Computed values

compound & system & theory & remark & ionization energy [eV] \\
\hline
ScSbSeTe2 & sheet, -2.4% biaxial strain in its plane & HSE06 & doubtful & 5.90 \\
GeTaVS₆ & 2D sheet & PBEsol & - & 5.59 \\
PtZrSe4 & sheet & HSE06 & - & 5.37 \\
SnSb2S2Te2 & sheet, +1% biaxial strain in its plane & HSE06@PBE & doubtful & 4.82 \\
RuNiCl₆ & 2D sheet & LDA & - & 6.25 \\
platinum diselenide & 2D sheet & PBE & - & 5.73 \\
CdSnCl₆ & 2D sheet & LDA & - & 8.14 \\
WMoS₂Se₂ & 2D sheet, +1.6% biaxial strain in its plane & r2SCAN & - & 5.72 \\
InGaS₂ & 2D sheet, on the lattice of InGaSe2 & r2SCAN & doubtful & 6.41 \\
boron nitride & 2D sheet & PBE & - & 5.82 \\
Pb₂SSe & 2D sheet & AM05 & doubtful & 4.40 \\
Mo₂SeS₃ & 2D sheet, +1.6% biaxial strain in its plane & PBEsol & - & 5.73 \\
WMoS₂Te₂ & 2D sheet, +1% biaxial strain in its plane & LDA & - & 5.38 \\
CdBrI & 2D sheet & r2SCAN & doubtful & 6.86 \\
BiIn₂SbTe₆ & 2D sheet, +2% uniaxial strain along a shortest lattice vector & HSEsol & doubtful: the step to a band edge, which was taken from another method's bands, may not hold here & 5.56 \\
GaSbSe₃ & 2D sheet & HSE06@PBE & doubtful & 5.06 \\
HfZrSn₂Se₈ & 2D sheet, on the lattice of HfZrSn2S8 & LDA & - & 5.70 \\
indium monosulfide & 2D sheet & LAK & - & 6.61 \\
In₅GaTe₂Se₄ & 2D sheet, -3% biaxial strain in its plane & LAK & doubtful & 5.34 \\
SnBiSbTe₄ & 2D sheet, +3% uniaxial strain in its plane, at right angles to a shortest lattice vector, other dimensions held & PBEsol & - & 5.12 \\
Hf2Se3S & sheet, +1.6% uniaxial strain along a shortest lattice vector & PBEsol & - & 5.62 \\
Sn3PbS2Se2 & sheet, +1.5% biaxial strain in its plane & PBE0@PBE & doubtful & 5.24 \\
Sn₃GeS₈ & 2D sheet, +2% uniaxial strain along a shortest lattice vector & r2SCAN & - & 7.05 \\
WMoS₃Se & 2D sheet & PBE & doubtful & 5.84 \\
Sb₄Se₃Te₃ & 2D sheet & LAK & - & 5.19 \\
zirconium diselenide & 2D sheet & r2SCAN & - & 6.02 \\
YSnSbS₄ & 2D sheet & HSEsol & doubtful & 6.04 \\
BiSb5Te9 & sheet & WC & - & 5.04 \\
MgP₂SnS₆ & 2D sheet & PBE & - & 5.81 \\
WMoS₄ & 2D sheet & PBE & - & 5.81 \\
Hg₂SnBr₆ & 2D sheet & HSE06 & - & 7.05 \\
PtAsF & sheet, +3% uniaxial strain in its plane, at right angles to a shortest lattice vector & r2SCAN & doubtful & 6.27 \\